Compound; Space group; Theory; Result
Mn3Ni3Sn2; R3m; DFT-r2SCAN; "average QTAIM atomic volume of Mn 12.2 Å³; average QTAIM atomic volume of Ni 13.6 Å³; average QTAIM atomic volume of Sn 18.2 Å³"
Rb2RuCl4F2; C2/m; r2SCAN+rVV10; "average QTAIM atomic volume of Rb 26.0 Å³; average QTAIM atomic volume of Ru 11.7 Å³; average QTAIM atomic volume of Cl 30.0 Å³; average QTAIM atomic volume of F 16.6 Å³"
Ba2Pd2Au; C2/m; DFT-r2SCAN; "average QTAIM atomic volume of Ba 28.2 Å³; average QTAIM atomic volume of Pd 29.6 Å³; average QTAIM atomic volume of Au 29.2 Å³"
Ti2MoSn; P4/mmm; DFT-r2SCAN; "average QTAIM atomic volume of Ti 11.3 Å³; average QTAIM atomic volume of Mo 21.6 Å³; average QTAIM atomic volume of Sn 24.7 Å³"
LaY3Cu2; P4/mmm; DFT-r2SCAN; "average QTAIM atomic volume of La 39.0 Å³; average QTAIM atomic volume of Y 20.3 Å³; average QTAIM atomic volume of Cu 27.0 Å³"
BaCeAgSe3; Cmcm; r2SCAN+rVV10; "average QTAIM atomic volume of Ag 20.8 Å³; average QTAIM atomic volume of Ba 27.4 Å³; average QTAIM atomic volume of Ce 20.8 Å³; average QTAIM atomic volume of Se 33.3 Å³"
C4H16Cl4CuN6; C2/c; r2SCAN+rVV10; "average QTAIM atomic volume of Cu 13.8 Å³; average QTAIM atomic volume of C 6.5 Å³; average QTAIM atomic volume of N 15.0 Å³; average QTAIM atomic volume of H 4.2 Å³; average QTAIM atomic volume of Cl 31.5 Å³"
Ag3TaS4; P-43m; r2SCAN+rVV10; "average QTAIM atomic volume of Ag 22.9 Å³; average QTAIM atomic volume of Ta 13.7 Å³; average QTAIM atomic volume of S 30.7 Å³"
Cs3NpF6; C2/m; r2SCAN+U; "average QTAIM atomic volume of Cs 38.3 Å³; average QTAIM atomic volume of Np 19.9 Å³; average QTAIM atomic volume of F 19.3 Å³"
Sc4Ru2PdIn; R-3m; DFT-r2SCAN; "average QTAIM atomic volume of Sc 10.8 Å³; average QTAIM atomic volume of Ru 26.4 Å³; average QTAIM atomic volume of Pd 23.7 Å³; average QTAIM atomic volume of In 24.2 Å³"
SrMgCu2H6; C2/c; DFT-r2SCAN; "average QTAIM atomic volume of Sr 17.9 Å³; average QTAIM atomic volume of Mg 5.9 Å³; average QTAIM atomic volume of Cu 15.9 Å³; average QTAIM atomic volume of H 8.5 Å³"
Rb2KAt3; P-3m1; r2SCAN+rVV10; "average QTAIM atomic volume of Rb 31.2 Å³; average QTAIM atomic volume of K 23.8 Å³; average QTAIM atomic volume of At 70.6 Å³"
Cd(NH3)2F2; C2/m; r2SCAN+rVV10; "average QTAIM atomic volume of Cd 14.8 Å³; average QTAIM atomic volume of N 15.2 Å³; average QTAIM atomic volume of H 3.0 Å³; average QTAIM atomic volume of F 15.3 Å³"
Sr2MgPt2Sn3; Cm; DFT-r2SCAN; "average QTAIM atomic volume of Sr 19.9 Å³; average QTAIM atomic volume of Mg 8.6 Å³; average QTAIM atomic volume of Pt 31.4 Å³; average QTAIM atomic volume of Sn 28.5 Å³"
Sc4InGaO; Cmcm; DFT-r2SCAN; "average QTAIM atomic volume of Sc 12.5 Å³; average QTAIM atomic volume of In 38.8 Å³; average QTAIM atomic volume of Ga 35.5 Å³; average QTAIM atomic volume of O 12.1 Å³"
KGaSb4; Pnma; r2SCAN+rVV10; "average QTAIM atomic volume of K 22.7 Å³; average QTAIM atomic volume of Ga 19.8 Å³; average QTAIM atomic volume of Sb 38.0 Å³"
La6AgTe5; C2/m; r2SCAN+rVV10; "average QTAIM atomic volume of Ag 39.1 Å³; average QTAIM atomic volume of La 24.9 Å³; average QTAIM atomic volume of Te 42.2 Å³"
Nb3Mo3Al2; R32; DFT-r2SCAN; "average QTAIM atomic volume of Nb 16.1 Å³; average QTAIM atomic volume of Mo 19.1 Å³; average QTAIM atomic volume of Al 12.1 Å³"
Ti3NiIr2Al3; P-62m; DFT-r2SCAN; "average QTAIM atomic volume of Ti 9.8 Å³; average QTAIM atomic volume of Ni 24.2 Å³; average QTAIM atomic volume of Ir 27.5 Å³; average QTAIM atomic volume of Al 7.9 Å³"
CaNiH3; Pm-3m; DFT-r2SCAN; "average QTAIM atomic volume of Ca 12.1 Å³; average QTAIM atomic volume of Ni 12.7 Å³; average QTAIM atomic volume of H 6.0 Å³"
Mo4Al17; C2/c; DFT-r2SCAN; "average QTAIM atomic volume of Mo 26.5 Å³; average QTAIM atomic volume of Al 12.5 Å³"
Ti2ZnAl; P4/mmm; DFT-r2SCAN; "average QTAIM atomic volume of Ti 12.6 Å³; average QTAIM atomic volume of Zn 18.6 Å³; average QTAIM atomic volume of Al 19.6 Å³"
Sc2MnFeSi2C; Cm; DFT-r2SCAN; "average QTAIM atomic volume of Sc 10.6 Å³; average QTAIM atomic volume of Mn 12.2 Å³; average QTAIM atomic volume of Fe 12.8 Å³; average QTAIM atomic volume of Si 19.5 Å³; average QTAIM atomic volume of C 13.3 Å³"
Ba6S5F; C2/m; r2SCAN+rVV10; "average QTAIM atomic volume of Ba 28.4 Å³; average QTAIM atomic volume of S 35.8 Å³; average QTAIM atomic volume of F 20.3 Å³"
Chevrel-phase SmMo6Se8; -; DFT-r2SCAN; "average QTAIM atomic volume of Sm 19.2 Å³; average QTAIM atomic volume of Mo 14.2 Å³; average QTAIM atomic volume of Se 26.0 Å³"
Sc2RhPdGa4; Amm2; DFT-r2SCAN; "average QTAIM atomic volume of Sc 11.5 Å³; average QTAIM atomic volume of Rh 21.5 Å³; average QTAIM atomic volume of Pd 21.1 Å³; average QTAIM atomic volume of Ga 16.9 Å³"
La2Ag3Al; Cm; DFT-r2SCAN; "average QTAIM atomic volume of La 24.1 Å³; average QTAIM atomic volume of Ag 26.1 Å³; average QTAIM atomic volume of Al 19.0 Å³"
Ti2VNi12Al; P-6m2; DFT-r2SCAN; "average QTAIM atomic volume of Ti 8.8 Å³; average QTAIM atomic volume of V 9.1 Å³; average QTAIM atomic volume of Ni 12.2 Å³; average QTAIM atomic volume of Al 5.3 Å³"
ScMn3Pt4; Pmma; DFT-r2SCAN; "average QTAIM atomic volume of Sc 9.4 Å³; average QTAIM atomic volume of Mn 10.7 Å³; average QTAIM atomic volume of Pt 20.6 Å³"
La2Pd3In5; Cmc21; DFT-r2SCAN; "average QTAIM atomic volume of La 22.7 Å³; average QTAIM atomic volume of Pd 23.3 Å³; average QTAIM atomic volume of In 22.8 Å³"
Ti6NbIn; Pm-3; DFT-r2SCAN; "average QTAIM atomic volume of Ti 14.6 Å³; average QTAIM atomic volume of Nb 28.3 Å³; average QTAIM atomic volume of In 27.3 Å³"
Sc4Ti3O12; P-1; DFT-r2SCAN; "average QTAIM atomic volume of Sc 8.3 Å³; average QTAIM atomic volume of Ti 7.1 Å³; average QTAIM atomic volume of O 12.5 Å³"